PbSbSe2I (C2/m), at 1.5 GPa by HSE06 hybrid DFT => maximum first-shell bond length around iodine 3.158 angstrom, relative volume variation -5.255 %
CI2Se4 (Pna21), at p = 2 GPa by HSE06+D3 => maximum first-shell bond length around iodine 2.824 angstrom, relative volume variation -14.82 %
C4H6I2N2Zn (Cmcm) by r2SCAN+D3(BJ) => maximum first-shell bond length around iodine 2.542 angstrom
ordered Ta0.5Nb0.5I3Br (C2), uniaxially strained by +1.5% along [010] by HSE06+D3 => maximum first-shell bond length around iodine 2.936 angstrom, average lateral strain -0.179 %